Simulation summary

We ran HSE03 on Y2Si2S7 in C2/m and found that its calculated energy gap is 2.2 eV.